First-principles data

- HfVO4 (space group R-3m), on the lattice of HfSnO4: PBEsol mean NN distance 2.164 angstrom, mean V-site bond distance (CN = 8) 2.154 angstrom